Simulation summary

* CaO, (110) surface, t_film = 10.2 Å: DFT-PBE mean nearest-neighbour distance 2.290 Å, geometric slab thickness excluding atomic radii 8.314 Å, minimum nearest-neighbour distance 2.260 Å